Simulation summary

YTeI in C2/m (gap: HSE06, wavelength: 589, thickness: 500) was studied in r2SCAN+D4 with independent particles and HSE06's gap, where absorption reaches 1 per μm, where its absorption onset (α = 1 μm⁻¹) equals 2.19 eV.

KLiP₂O₆ in C2 (gap: HSE06, wavelength: 589, thickness: 500) was studied in r2SCAN with independent particles and HSE06's gap, where absorption reaches 1 per μm (remark: by direct transitions alone, 0.63 eV above the indirect gap), where its absorption onset (α = 1 μm⁻¹) equals 8.09 eV.